DFT results

Q: What does RPBE on r²SCAN geometries give for Zn substituted at the Ta position in non-crystalline Ta50C25N25 (mean of the per-site values) (remark: not checked against measurements; a learned potential made the glass; only 2 sites gave a value; sites were chosen for an easy hop of the host's atom)?
A: The jump barrier into an adjacent tantalum vacancy is 0.08 eV.

Task: estimate the PBEsol on r²SCAN geometries result for Y on Ta's site in amorphous Ta50N32O18 (mean over sites) (remark: not checked against measurements; a learned potential made the glass; sites were chosen for an easy hop of the host's atom).
Answer: jump barrier into an adjacent tantalum vacancy 0.49 eV

Task: estimate the RPBE on r²SCAN geometries result for Ge on Ta's site in amorphous TaB2 (mean over sites) (remark: not checked against measurements; a learned potential made the glass; some hops end in hardly any well; sites were chosen for an easy hop of the host's atom).
Answer: jump barrier into an adjacent tantalum vacancy 0.48 eV

Task: estimate the PBEsol on r²SCAN geometries result for Zn on Ta's site in amorphous TaB2 (mean over sites) (remark: not checked against measurements; a learned potential made the glass; some hops end in hardly any well; only 2 sites gave a value; sites were chosen for an easy hop of the host's atom).
Answer: jump barrier into an adjacent tantalum vacancy 0.30 eV